Within SCAN, SrMgAgBi (F-43m) is found to have a volume per atom of 26.9 A^3/atom.

CuSnAs (P6$_{3}$mc) was studied in HSE06 hybrid DFT, where its K$_{0}$ equals 55 GPa.

Li$_{2}$Ag$_{2}$TiSe$_{4}$ (C222) was studied in HSE06 hybrid DFT (remark: doubtful: it includes the strain energy of another functional's geometry), where its formation enthalpy equals -0.84 eV/atom.

Within PET-OMAD-S (machine-learned potential), Li$_{2}$BaMg$_{2}$Ge$_{2}$ (R-3m) is found to have a formation enthalpy of -0.45 eV/atom.